LaPt4Zn (space group F-43m, cubic) by r2SCAN+D3(BJ) => formation energy -0.8 eV per atom
Ca2GeO4 (space group Ama2) by r²SCAN => static dielectric constant 14